HgCdTeSe [R3m]; derived from HSE06, and from the study of doping limits (r2SCAN+rVV10, against HSE06's band edges); doping-limit window width: 1.29 eV
CuIn3P2Te2 [P-4m2]; derived from HSE06, and from the study of doping limits (r2SCAN+rVV10, against HSE06's band edges); doping-limit window width: 0.65 eV